First-principles data

Task: estimate the MACE-MPA-0 (machine-learned potential) result for Al<sub>4</sub>NiRu<sub>2</sub> (No. 166).
Answer: heat of formation -0.56 eV/atom

Q: What does r2SCAN give for RbCdCO<sub>3</sub>H (No. 187) (fixed KCdCO<sub>3</sub>H cell)?
A: The mean nearest-neighbor separation is 1.658 Å and the mean distance between the rubidium site and the 6 closest atoms is 2.620 Å.